Calculated properties

Compound & Space group & System & Theory & Remark & Smallest-magnitude principal value of the ¹⁷⁷Hf hyperfine tensor [MHz] & ¹⁷⁷Hf principal hyperfine coupling constant (middle by magnitude) [MHz] & ¹⁷⁷Hf HFC principal value A$_{ii}$ (greatest in magnitude) [MHz] \\
\hline
HfO2 & Pca21 & Sc on Hf's site next to interstitial H, charge -1, spin 1/2, about C1 symmetry, nucleus: Hf with 7 O at 2.05 to 2.22 Å, 4.68 Å from the atom with the most spin & hybrid DFT (HSE06) & hardly checked against measurements for such a metal; this charge is never the stable one; the electron may be partly the host's own; the orbital term is left out, and may be large; the isotropic part lacks core polarization & 30.5 & 32.0 & 33.9 \\